Crystal, Symmetry, Case, Method, Remark, Result
monoclinic CaFeOSe, P2_1, "neutral Se vacancy defect, calculated in a cell of 32 atoms", r²SCAN, -, net magnetic moment of the simulation cell (spin only) 0.000 μ_B; largest single-site spin moment (m_max) 3.200 μ_B
rhombohedral Br6CaRb4, R-3c, "neutral Rb vacancy defect (6-fold site), calculated in a cell of 44 atoms", HSE, -, net magnetic moment of the simulation cell (spin only) 1 μ_B
orthorhombic In2MnO8Te, Cmmm, "Cd substituting for In, 1 of 4 replaced", r²SCAN+rVV10, -, net magnetic moment of the simulation cell (spin only) 5 μ_B; largest single-site spin moment (m_max) 2.614 μ_B
trigonal Cd4MgTe6Zn, P3m1, "Sb substituting for Te (site 5 of 6), with 16.7% antimony", LDA+U, doubtful, net magnetic moment of the simulation cell (spin only) 0.161 μ_B; largest single-site spin moment (m_max) 0.052 μ_B
cubic Br6Fr2InSc, Fm-3m, "Zn substituting for In, 1 of 4 replaced", DD-RSH-CAM, -, net magnetic moment of the simulation cell (spin only) 1 μ_B; largest single-site spin moment (m_max) 0.402 μ_B
Ru2CoCu, P-6m2, "neutral Cu-on-Co antisite, 36-atom cell", GGA-PBEsol, doubtful, net magnetic moment of the simulation cell (spin only) 7.062 μ_B
RuRhCo, P3m1, "neutral Rh-on-Ru antisite, 27-atom cell", HSE, doubtful, net magnetic moment of the simulation cell (spin only) 26.47 μ_B
monoclinic O9Pb3TiZr2, Cm, "Bi substituting for Pb (7-fold site), 1 of 9 replaced", GGA-PBEsol, "doubtful: the moment doesn't fit the electron count, so bands are partly filled on this k-mesh", net magnetic moment of the simulation cell (spin only) 0.667 μ_B; largest single-site spin moment (m_max) 0.119 μ_B